Simulation summary

compound	system	functional	remark	result
bilayer of GaSe-type GaInSe2 (Se-In-Ga-Se from the bottom) on ZrSe2 with its upper layer shifted 5/12 of the cell's long diagonal from AbC CbbC stacking	letters read from the bottom, capitals for anions, all layers strained to one lattice, AbC AccA stacking at 1/3	r²SCAN+rVV10	not checked against measurements	energy relative to AbC AccA stacking 9.98 meV per unit cell; interlayer spacing between the facing atomic planes 3.203 Å; electrostatic potential step (vacuum above minus below) 327.0 mV
bilayer of GaSe-type Ga2SSe (Se-Ga-Ga-S from the bottom) on HfS2 midway between AbC AccA and AbC BaaB stacking	registry given bottom first, anions in caps, strained to a shared lattice constant a	rev-vdW-DF2	not checked against measurements; sensitive to the choice of valence shells	energy relative to AbC AccA stacking 19.05 meV per unit cell; interlayer spacing between the facing atomic planes 3.222 Å
bilayer of GaSe-type GaInS2 (S-In-Ga-S from the bottom) on SnSe2 in AbC BaaB stacking	registry given bottom first, anions in caps, strained to a shared lattice constant a	rev-vdW-DF2	not checked against measurements; sensitive to the choice of valence shells	energy relative to AbC AccA stacking 4.98 meV per unit cell; interlayer spacing between the facing atomic planes 3.043 Å
bilayer of GaSe-type GaInS2 (S-In-Ga-S from the bottom) on HfSe2 with its upper layer shifted 1/6 of the cell's long diagonal from AbC CbbC stacking	letters read from the bottom, capitals for anions, all layers strained to one lattice, AbC AccA stacking at 1/3	r²SCAN+rVV10	not checked against measurements	energy relative to AbC AccA stacking 46.48 meV per unit cell; interlayer spacing between the facing atomic planes 3.453 Å; electrostatic potential step (vacuum above minus below) 411.3 mV
antiparallel bilayer of GaSe-type InS on ZrSe2 in AbC CbbC stacking	registry given bottom first, anions in caps, strained to a shared lattice constant a	r²SCAN+rVV10	not checked against measurements	energy relative to AbC AccA stacking 79.38 meV per unit cell; interlayer spacing between the facing atomic planes 3.714 Å; electrostatic potential step (vacuum above minus below) 86.7 mV
bilayer of GaSe-type GaInSe2 (Se-In-Ga-Se from the bottom) on SnSe2 in AbC BaaB stacking	registry given bottom first, anions in caps, strained to a shared lattice constant a	rev-vdW-DF2	not checked against measurements; sensitive to the choice of valence shells	energy relative to AbC AccA stacking 10.81 meV per unit cell; interlayer spacing between the facing atomic planes 3.064 Å
bilayer of GaSe-type GaInS2 (S-Ga-In-S from the bottom) on SnS2 midway between AbC AccA and AbC BaaB stacking	registry given bottom first, anions in caps, strained to a shared lattice constant a	rev-vdW-DF2	not checked against measurements	energy relative to AbC AccA stacking 17.48 meV per unit cell; interlayer spacing between the facing atomic planes 3.145 Å; electrostatic potential step (vacuum above minus below) -309.4 mV
bilayer of GaSe-type Ga2SeTe (Te-Ga-Ga-Se from the bottom) on SnSe2 in AbC CbbC stacking	registry given bottom first, anions in caps, strained to a shared lattice constant a	rev-vdW-DF2	not checked against measurements; rough, as the gap is nearly or fully closed; sensitive to the choice of valence shells	energy relative to AbC AccA stacking 95.69 meV per unit cell; interlayer spacing between the facing atomic planes 3.943 Å